At the r²SCAN+D3(BJ) level, CdSn3O4 (Amm2) (-1% (001) biaxial strain) (remark: without LO-TO splitting) shows a maximum zone-center phonon frequency (no LO-TO splitting) of 558 cm⁻¹.

At the PBEsol level, W2AlRh (Pmm2) (remark: without LO-TO splitting) shows a maximum zone-center phonon frequency (no LO-TO splitting) of 339 cm⁻¹.

According to PBEsol, KAlO2 (P6_3/mmc) (remark: without LO-TO splitting) has a maximum zone-center phonon frequency (no LO-TO splitting) of 762 cm⁻¹.

At the PBEsol level, NiZnTe (F-43m) (remark: without LO-TO splitting) shows a maximum zone-center phonon frequency (no LO-TO splitting) of 172 cm⁻¹.

According to PET-OMAD-S (machine-learned potential), WNi2 (P6/mmm) (remark: without LO-TO splitting) has a maximum zone-center phonon frequency (no LO-TO splitting) of 323 cm⁻¹.

According to MACE-MPA-0 (machine-learned potential), Pb2SnS2Te (P-3m1) (remark: without LO-TO splitting) has a maximum zone-center phonon frequency (no LO-TO splitting) of 229 cm⁻¹.

At the HSE06 level, MgPd5 (Cmmm) (under 4.5 GPa pressure) (remark: without LO-TO splitting) shows a maximum zone-center phonon frequency (no LO-TO splitting) of 268 cm⁻¹.

According to rVV10, ZrSn3S8 (R-3m) (remark: without LO-TO splitting) has a maximum zone-center phonon frequency (no LO-TO splitting) of 315 cm⁻¹.

According to r²SCAN, Cd2GaBiO6 (R3) (remark: without LO-TO splitting) has a maximum zone-center phonon frequency (no LO-TO splitting) of 641 cm⁻¹.

At the r²SCAN level, Cd3ZnO4 (P-43m) (+1% (110) biaxial strain) (remark: without LO-TO splitting) shows a maximum zone-center phonon frequency (no LO-TO splitting) of 501 cm⁻¹.

At the PET-OMat-S (machine-learned potential) level, MgRuCuSn (F-43m) (remark: without LO-TO splitting) shows a maximum zone-center phonon frequency (no LO-TO splitting) of 264 cm⁻¹.

According to SevenNet-l3i5 (machine-learned potential), KBiF4 (P4/mmm) (remark: without LO-TO splitting) has a maximum zone-center phonon frequency (no LO-TO splitting) of 356 cm⁻¹.